First-principles data

Crystal & Space group & Case & Functional & Remark & Result \\
\hline
ordered Hf$_{0.5}$Zr$_{0.5}$O$_{2}$ & Pc & Ti$_{\mathrm{Hf}}$–H$_{\mathrm{i}}$ pair, polar orthorhombic phase, Hf and Zr in alternate (001) planes, charge -3, spin 1, about C1 symmetry, nucleus: Zr with 7 O at 2.07 to 2.34 Å, 3.4 Å from the atom with the most spin & DD-PBE0 on HSE06 geometries & not checked against measurements & quadrupole coupling eQVzz/h of ⁹¹Zr 20.9 MHz \\
m-zirconia & - & La$_{\mathrm{Zr}}$–H$_{\mathrm{i}}$ pair, charge +1, spin 1/2, about C1 symmetry, nucleus: Zr with 7 O at 2.03 to 2.32 Å, 3.95 Å from the atom with the most spin & DD-PBE0 on HSE06 geometries & a lower, rearranged state exists & quadrupole coupling eQVzz/h of ⁹¹Zr 24.9 MHz; net spin on the atom (in its Voronoi cell) 0.006 electrons \\